{"compound": "CH2CHCH2/Ir(100)", "method": "rev-vdW-DF2", "shortest adsorbate-to-substrate C–Ir bond distance [Å]": 2.15, "internal C-H bond length of the adsorbate [Å]": 1.10, "internal C-C bond length of the adsorbate [Å]": 1.49}